Task: estimate the DFT-r2SCAN result for Ag2ZnGeS4 [Pc, No. 7].
Answer: density 4.64 g/cm³, energy above competing phases -18 meV/atom and cohesive energy 3.33 eV/atom
In the lab, Ag2ZnGeS4 (tetragonal) shows a density of 4.6799 g/cm³ (calculated from X-ray lattice parameters).

Task: estimate the DFT-r2SCAN result for the (11-22) facet of WAl5 [P6322, No. 182].
Answer: work function 4.34 eV